compound	system	method	remark	result
dissociation of adsorbed Rh(CH2CHCHCH) into Rh* and CH2CHCHCH* on Rh(100)	-	optB88-vdW//rev-vdW-DF2	the same calculation in rev-vdW-DF2 missed its lab check	intrinsic activation energy of the surface step, from the adsorbed reactant 0.30 eV
HCOOH* dissociation to COOH* + H* on Br/Mo(321) with 6.3 Br atoms/nm²	1.11 nm² surface supercell	r2SCAN+rVV10//rev-vdW-DF2	the same calculation in rev-vdW-DF2 missed its lab check on clean surfaces' barriers	intrinsic activation energy of the surface step, from the adsorbed reactant 0.46 eV; activation barrier for the back reaction starting from separately adsorbed products 1.08 eV; E_TS(covered) − E_TS(clean), both relative to the gas phase 1.00 eV
the reaction Mo(N(CH3)2)4* → Mo(N(CH3)2)3* + N(CH3)2* on Si-terminated tetragonal MoSi2(112) precovered with 19.4 Mo per nm²	1.65 nm² cell	rev-vdW-DF2	this method missed its lab check on clean surfaces' barriers	intrinsic activation energy of the surface step, from the adsorbed reactant 0.27 eV; apparent activation energy relative to the gas-phase reactant -4.85 eV
Nb(CH3)3Cl2* → Nb(CH3)2Cl2* + CH3* on I-precovered, Si-terminated NbSi2(10-12) (5.2 I/nm²)	1.53 nm² surface supercell	r2SCAN+rVV10//rev-vdW-DF2	the same calculation in rev-vdW-DF2 missed its lab check on clean surfaces' barriers; the layer rearranges into a higher form than its reference, and a lower one may exist	intrinsic activation energy of the surface step, from the adsorbed reactant 2.43 eV; apparent activation energy relative to the gas-phase reactant 1.74 eV
the reaction Hf(N(CH3)2)2(NH3)(Cp)* → Hf(N(CH3)2)2(NH2)(Cp)* + H* on Hf/N-terminated HfN(100)	-	optB88-vdW//rev-vdW-DF2	the same calculation in rev-vdW-DF2 missed its lab check; the barrier may be too low, as DFT didn't follow the whole path	intrinsic activation energy of the surface step, from the adsorbed reactant 0.86 eV
elementary step CH3CH(CH2)CH3* → CH3C(CH2)CH3* + H* on D0₂₃-type ZrAl3(110) with Al termination	-	r2SCAN+rVV10//rev-vdW-DF2	the same calculation in rev-vdW-DF2 missed its lab check	intrinsic activation energy of the surface step, from the adsorbed reactant 0.95 eV
reaction Ni(iPr-dad)2* → Ni(CH3CH(CH3)NCHCHNC(CH3)CH3)(iPr-dad)* + H* on Al/Ni-terminated NiAl(110) precovered with 7.3 CH3 per nm²	1.64 nm² cell, iPr-dad: 1,4-diisopropyl-1,4-diazabutadiene	optB88-vdW//rev-vdW-DF2	the same calculation in rev-vdW-DF2 missed its lab check on clean surfaces' barriers; the barrier may be too high, as the path starts above the reactants' lowest state	intrinsic activation energy of the surface step, from the adsorbed reactant 1.30 eV; apparent activation energy relative to the gas-phase reactant 0.24 eV; E_TS(covered) − E_TS(clean), both relative to the gas phase 0.99 eV
Ni(CH2CHCH)* → Ni* + CH2CHCH* on the Al-terminated (10-11) surface of Ni2Al3	-	optB88-vdW//rev-vdW-DF2	the same calculation in rev-vdW-DF2 missed its lab check	intrinsic activation energy of the surface step, from the adsorbed reactant 0.51 eV
elementary step CF3C(O)2CC(CF3)O* + * → CC(CF3)O* + CF3C(O)O* on Ir(100)	-	optB88-vdW//rev-vdW-DF2	the same calculation in rev-vdW-DF2 missed its lab check	intrinsic activation energy of the surface step, from the adsorbed reactant 0.43 eV
CHNH* → HCN* + H* step on the (001) face of Al/Cu-terminated η2-CuAl, indexed with b < c < a	-	rev-vdW-DF2	this method missed its lab check	intrinsic activation energy of the surface step, from the adsorbed reactant 1.70 eV
RuOF4* dissociation to RuF4* + O* on H/Ru(0001) with 11.8 H atoms/nm²	1.02 nm² surface supercell	optB88-vdW//rev-vdW-DF2	the same calculation in rev-vdW-DF2 missed its lab check on clean surfaces' barriers	intrinsic activation energy of the surface step, from the adsorbed reactant 0.34 eV; apparent activation energy relative to the gas-phase reactant -2.78 eV; E_TS(covered) − E_TS(clean), both relative to the gas phase 1.86 eV
bond scission in adsorbed CH2CN yielding CHCN* + H* on the Ni/Si termination of NiSi(010) (Miller indices for b < a < c)	-	optB88-vdW//rev-vdW-DF2	the same calculation in rev-vdW-DF2 missed its lab check	intrinsic activation energy of the surface step, from the adsorbed reactant 1.23 eV
surface reaction SiCl2F_ads → SiCl2_ads + F_ads on CoSi2(110), Co/Si termination	-	r2SCAN+rVV10//rev-vdW-DF2	the same calculation in rev-vdW-DF2 missed its lab check	intrinsic activation energy of the surface step, from the adsorbed reactant 0.48 eV
the reaction Ti(CH3)2Cp2* → Ti(CH3)Cp2* + CH3* on Si/Ti-terminated Ti5Si3(0001)	-	rev-vdW-DF2	this method missed its lab check; the program warned about an electronic state	intrinsic activation energy of the surface step, from the adsorbed reactant 0.79 eV; apparent activation energy relative to the gas-phase reactant -1.02 eV
the reaction RuCl(CO)2* → RuCl(CO)* + CO* on Al/Ru-terminated RuAl(110)	-	rev-vdW-DF2	this method missed its lab check	intrinsic activation energy of the surface step, from the adsorbed reactant 0.15 eV
the reaction NiCl* → Ni* + Cl* on Si-terminated NiSi2(111) precovered with 15.6 Ni per nm²	1.15 nm² cell	optB88-vdW//rev-vdW-DF2	the same calculation in rev-vdW-DF2 missed its lab check on clean surfaces' barriers; the saddle has no imaginary mode on a rigid slab	intrinsic activation energy of the surface step, from the adsorbed reactant 0.73 eV; activation barrier for the back reaction starting from separately adsorbed products 0.10 eV